Computed values

At the GW (G₀W₀@PBE) level, cubic VFe3 (Pm-3m, #221) (remark: doubtful) shows a density of states within about 0.2 eV of the Fermi energy of 1.308 states/eV per atom and a spin polarization around the Fermi energy of -37.27 %.

According to DFT (r2SCAN), TaVMoRu (P4mm) (+1.5% biaxial strain in the (100) plane) has an atomic volume of 15.4 Å^3/atom.